compound, symmetry, case, theory, remark, result
F-terminated amorphous HfO2 (6.7 F nm⁻²), -, "reaction SiMe3(NMe2) → SiMe3* + NMe2* (SiMe3(NMe2) = (dimethylamino)trimethylsilane), surface cell area 1.19 nm², p = 10 Pa", transition-state theory on r²SCAN+rVV10, "this method missed its lab check on sticking probabilities; a lower path may exist; one patch of a glass that a learned potential made; the product can fall back, so it assumes a further step that takes 1 s; the slab has a lower form; with estimated vibrations", "log10(r_net / s⁻¹) per site at 150 °C, competing reactions neglected -4.8; log10(r_net / s⁻¹) per site at 250 °C, competing reactions neglected -4.6; log10(r_net / s⁻¹) per site at 350 °C, competing reactions neglected -6.4; log10(r_net / s⁻¹) per site at 450 °C, competing reactions neglected -7.7"
"AlMe2Cl adsorbed on hydroxylated hexagonal La2O3(0001), with 10.0 OH per nm²", -, "molecular adsorbate, areal density 0.83 nm⁻²", RPA@PBEsol//r²SCAN+rVV10, "not checked against measurements; one of several forms of this termination; counts from the monomer, though the vapour can be largely dimers; the surface is metastable, as it has a lower form", "adsorption energy, negative when adsorption is favourable -2.57 eV"
asymmetric 52.2° grain boundary (3 -4 0)/(2 -11 10) (Σ75) in bcc Mo, -, -, RPBE, not checked against measurements, GB energy 1.82 J/m^2
"EtOH adsorbed on bare Si0.5Ge0.5(100), with buckled dimers (p(2×2))", -, "molecular adsorbate, areal density 0.82 nm⁻²", RPBE-D3//r²SCAN+rVV10, the same calculation in r2SCAN+rVV10 missed its lab check; one random arrangement of the alloy, "adsorption energy, negative when adsorption is favourable -0.87 eV"
gaseous GeCl(OMe), -, name: chloro(methoxo)germanium, ωB97M-V//ωB97X-D3(BJ), -, proportion of Cl 3p character in the vertically ionised molecular orbital 34 %; proportion of Ge 4s character in the vertically ionised molecular orbital 29 %; proportion of Ge 4p character in the vertically ionised molecular orbital 23 %; proportion of O 2p character in the vertically ionised molecular orbital 7 %; RMS radius of the orbital vacated by vertical ionization 1.9 Å
bromine–silver neutral-atom pair in isolation, -, "lowest state found, referenced to the free atoms", scalar-relativistic PBE0, not checked against measurements, interatomic potential at 1.3 Å 44.73 eV; interatomic potential at 1.4 Å 27.98 eV; interatomic potential at 1.5 Å 17.06 eV; interatomic potential at 1.6 Å 9.857 eV; interatomic potential at 1.8 Å 1.966 eV; interatomic potential at 2 Å -1.364 eV
O-vacancy defect near the interface between HfO2 and GaN(0001), -, "2.5 Å deep in a-HfO2 on Ga-face GaN (0001), interface 1, 3 Hf neighbours", r²SCAN, one site in one model; shallow levels aren't counted; a lower structure may be missing, stable charge state across the GaN band gap 2 e
polar orthorhombic HfO2 (space group Pca2_1) with 6.25% of the cations replaced by Al and 3.12% of the anions replaced by F, -, "fully relaxed, single Hf30Al2O62F2 SQS", r²SCAN, -, "average clamped static dielectric constant 22.1; long-axis (a) static dielectric constant, strain-clamped 19.2; ε22^S (static) 23.9; clamped static relative permittivity along the polar axis c 23.2"
hexagonal Cs-K compound CsK2, "P6_3/mmc, hexagonal", r2SCAN-relaxed structure, GGA-PBEsol, -, "resistivity–mean free path product for transport along a, constant-λ approximation 39.4 ×10⁻¹⁶ Ω m²; ρ₀λ product along c (constant mean free path approximation) 34.4 ×10⁻¹⁶ Ω m²; constant-mean-free-path ρλ (harmonic mean over the three principal axes) 37.6 ×10⁻¹⁶ Ω m²"
methylated amorphous SiO2 with 2.8 Si-CH3/nm² and 1.4 OH/nm² (model of SiOCH), -, "HfCl4 adsorbed on a full inhibitor layer of (dimethylamino)trimethylsilane (bound by SiMe3(NMe2) + H* → SiC3H9* + C2H7N; 0.7 per nm²), 1.45 nm² surface unit cell", transition-state theory on optB88-vdW//r²SCAN+rVV10, not checked against measurements; one patch of a glass that a learned potential made; the slab may have a lower form; with estimated vibrations, "150 °C rate constant for desorption as the intact molecule, as log10(k/s⁻¹) 10.4; 250 °C rate constant for desorption as the intact molecule, as log10(k/s⁻¹) 11.6; 350 °C rate constant for desorption as the intact molecule, as log10(k/s⁻¹) 12.4"
(2×2)-O_fcc/Ir(111) at θ_O = 0.25, -, "Si atom (bonded to 4 C) of intact adsorbed SiMe4, at a coverage of 0.98/nm²", PBEsol ΔSCF on r²SCAN+rVV10 geometries, not checked against measurements, "core-level Si 2p3/2 binding-energy shift (relative to Si bonded to 4 C in gaseous SiMe4, after adding the adsorbate-free surface's work function) -0.37 eV"
perovskite-structured BaTiO3, -, "R3m film in (111) orientation, strained -2% along both in-plane directions, a ≤ b ≤ c in the pseudocubic basis", r²SCAN+rVV10, not checked against measurements, average a-axis polar displacement of titanium atoms 0.087 Å; mean Ti polar displacement along the b axis 0.087 Å; average polar shift of Ti in the c direction 0.087 Å
gaseous SnMe3(OiPr), -, name: isopropoxotrimethyltin, binary-encounter-Bethe (BEB) theory on Hartree-Fock orbitals with an ωB97M-V threshold, not checked against measurements, 10 eV total electron ionisation (EI) cross-section 0.162 Å²; 12 eV total electron ionisation (EI) cross-section 0.707 Å²; 15 eV total electron ionisation (EI) cross-section 2.28 Å²; 20 eV total electron ionisation (EI) cross-section 7.27 Å²; 30 eV total electron ionisation (EI) cross-section 14.5 Å²; 50 eV total electron ionisation (EI) cross-section 20.6 Å²
bare anatase TiO2(101), -, "reaction Ti* + H(Me2amd)(g) → Ti(Me2amd)* + H* (on O) (Me2amd = N,N'-dimethylacetamidinate) at a top Ti atom (originally bonded to 5 O), 1.55 nm² cell", r²SCAN+rVV10, not checked against measurements; a state may be metastable, ligand-uptake reaction energy -1.12 eV
the gas-phase dissociative ionization e⁻ + Si(OMe)2(OEt) → Si(OMe)(OEt)⁺ + OCH3 + 2 e⁻, -, -, B2GP-PLYP-D3(BJ)//ωB97X-D3(BJ), not checked against measurements, 0 K thermochemical limit for the reaction 11.17 eV
Al2O3 (aluminum oxide), -, "struck Al lattice atom, structure: corundum, PKA coordination: 6 O, cell: 190 atoms, temperature: 0 K, recoil angle to [0001]: ~3°, angle from head-on to a bonded neighbor: 46°, impact parameter: 0.1 Å (Al atom 2.6 Å ahead), recoil energy: 27.1 eV, one trajectory", r²SCAN molecular dynamics, -, "total number of atoms left in interstitial, off-lattice or antisite positions 1; number of atoms relocated to another lattice site of their own species 0.00; distance between the initial and final positions of the primary knock-on atom (PKA) 0.0 Å"
amorphous Ga2O3, -, "O atom (bonded to 3 Ga at 1.84 to 1.91 Å) (the lower in coupling of 2 such), defect-free, quenched sample 1", HSE06 on r²SCAN geometries, such values missed their lab check; a learned potential made the glass, ¹⁷O quadrupolar coupling constant C_Q 4.78 MHz
amorphous In-Ga-Zn oxide (In:Ga:Zn = 1:3:6), -, "Zn atom (bonded to 4 O; 3.94 Å from the defect) at an O vacancy (charge 0; the missing O was bonded to 2 Ga and 1 Zn; nearest metals Ga at 1.3 Å, Ga at 1.3 Å, Zn at 3.0 Å, Zn at 3.0 Å and Zn at 3.5 Å)", r²SCAN, such values missed their lab check; a learned potential made the glass; includes a lasting rearrangement of the glass, ⁶⁷Zn C_Q 28.0 MHz; electric-field-gradient (EFG) asymmetry η 0.54
antimony–rhenium neutral-atom pair in isolation, -, lowest-energy electronic state found, scalar-relativistic r²SCAN, -, energy gap between the two lowest electronic configurations found at 0.4 Å 0.42 eV; energy gap between the two lowest electronic configurations found at 0.45 Å 0.85 eV; energy gap between the two lowest electronic configurations found at 1.4 Å 0.38 eV; energy gap between the two lowest electronic configurations found at 1.6 Å 0.10 eV; energy gap between the two lowest electronic configurations found at 1.8 Å 0.61 eV; energy gap between the two lowest electronic configurations found at 2 Å 0.41 eV
clean Ru(0001), -, "band of the skeletal bend at N bonded to two C, Hf and Ru (mixed with the rock of CH3 bonded to N; the higher in wavenumber of 2 such; 2 modes per cell) at the reacting site after the step Hf(NMe2)4 → Hf(NMe2)3* + NMe2*, 1.0 nm² supercell", r²SCAN+rVV10, the product may have lower forms, portion of the band attributable to the stated motion 34 %
a-Si2N2O, -, "one triplet O2 molecule, static structure, most stable location in one simulation box, center-to-nearest-atom distance in undisturbed glass: 2.31 Å, shortest O···O contact: 2.48 Å", r²SCAN+rVV10, a learned potential made the glass; the search can miss sites where the gas takes an electron or reacts, highest harmonic frequency of the guest (host atoms fixed) 1590 cm⁻¹; 2nd highest harmonic frequency of the guest (host atoms fixed) 270 cm⁻¹; 3rd highest harmonic frequency of the guest (host atoms fixed) 230 cm⁻¹; 4th highest harmonic vibrational wavenumber of the guest in the rigid glass 180 cm⁻¹; 5th highest harmonic vibrational wavenumber of the guest in the rigid glass 160 cm⁻¹; 6th highest harmonic vibrational wavenumber of the guest in the rigid glass 60 cm⁻¹
gas-phase ion-pair formation e⁻ + SnH2Et2 → SnH2Et⁻ + C2H5⁺ + e⁻, -, -, ωB97M-V//ωB97X-D3(BJ), not checked against measurements, 0 K thermochemical limit for the reaction 8.98 eV
polar orthorhombic Hf0.5Zr0.5O2 (space group Pca2_1) with 3.12% of the cations replaced by Al and 1.56% of the anions replaced by F, -, "all stresses relaxed to zero, one SQS model Zr16Hf15AlO63F, homogeneous (not domain-wall) switching with polar and spacer layers swapped", r²SCAN+rVV10, another path to the same state is lower, transition-state volume per cation 35.51 Å^3; computed band gap (at the transition state) 5.08 eV
H at an interstitial site in amorphous In-Ga-Zn oxide (In:Ga:Zn = 1:1:2 at. ratio), -, -, HSE06 (relaxed in HSE06), a learned potential made the glass; probably too shallow; leaves out levels buried in the valence band, "σ of the occupied KS level of H over sites, charge -1 0.22 eV"
aqueous species La(C2H4NO2)(H2O)8²⁺, -, "tricapped trigonal prismatic, singlet, ligand bound by 1 carboxyl O; ligand, in any protonation state: glycinate", B3LYP-D4/C-PCM with no outer waters, -, internuclear distance between the most positively charged H and the O bonded to it 0.970 Å; vibrational zero-point energy 680.8 kJ mol⁻¹; La coordination number 9
CuAl2, I4/mcm, Ga on Cu's site, r²SCAN, not checked against measurements, "formation energy above that of the most favorable Ga site, at the Cu-rich extreme where the formation energy of a native defect falls to zero 1.07 eV; formation energy above that of the most favorable Ga site, at the Al-rich extreme where the formation energy of a native defect falls to zero 0.00 eV; ΔEf relative to the most stable Ga site (midpoint chemical potentials) 0.40 eV"
4H-SiC, -, "point defect Pd_{Si}, h configuration on the Si sublattice, M(q = 0) = 2 μ_B, M(q = -1) = 3 μ_B", r²SCAN, "such barriers missed their lab check, and real ones can be far lower", "Eb,n (classical, CC diagram, q = 0 before capture) 1.05 eV; Marcus activation energy for electron capture by the defect in charge state 0 1.27 eV; Marcus activation energy for hole capture by the defect in charge state -1 0.92 eV"
the 180° domain wall on (10-10) in wurtzite ZnO, -, "the zigzag inversion boundary IDB*, at -3% biaxial strain across the polar axis", HSE06 on r²SCAN+rVV10 geometries, not checked against measurements, EDW 168.6 mJ/m²; Peierls energy barrier for one-step translation of the whole domain wall 337.0 mJ/m²
gas-phase oxidative addition Mo(CH2CHCH2)Cp(CO) + Si2H6 → Mo(CH2CHCH2)(SiH3)2Cp(CO), -, -, PW6B95-D3(BJ)//ωB97X-D3(BJ), "the same calculation in ωB97M-V missed its lab check on activation energies; part of the path wasn't followed, so the barrier may be higher", enthalpy change at 298 K from the separated reactants to the singlet activated complex of step 2 of 2 -131.7 kJ mol⁻¹
adlayer of tmeda on Al/Ni-terminated NiAl(110), -, "1.64 nm² cell, tmeda: tetramethylethylenediamine", RPBE//rev-vdW-DF2, not checked against measurements, "E_ads per adsorbate at 0.6 nm⁻² (average, negative = bound) 0.00 eV; E_ads per adsorbate at 1.2 nm⁻² (average, negative = bound) 0.24 eV; E_ads per adsorbate at 1.8 nm⁻² (average, negative = bound) 0.38 eV; E_ads per adsorbate at 2.4 nm⁻² (average, negative = bound) 0.42 eV"
HF(ads) + O(ads) → OH(ads) + F(ads) on Si-terminated tetragonal WSi2(112), -, -, harmonic transition-state theory on r²SCAN+rVV10//rev-vdW-DF2, the same calculation in rev-vdW-DF2 missed its lab check on barriers; the saddle is mainly another motion than the bond's breaking, "log10(k_rev/s⁻¹) at 300 °C, per site at unit coverages -4.2"
"Lu,Nb-codoped polar orthorhombic HfO2 (Pca2₁) with 12.5% Lu and 12.5% Nb on the cation sites", -, "stress-free, one Hf24Lu4Nb4O64 SQS, homogeneous ferroelectric reversal along the tetragonal-mediated path", DFT-LDA, not checked against measurements, "barrier height for polarization switching 61.1 meV per formula unit; energy of the switched state referenced to the as-built state, dopants staying on the same sites -1.6 meV per formula unit; c-axis spontaneous polarization, half the polarization change on switching 57.6 μC/cm2"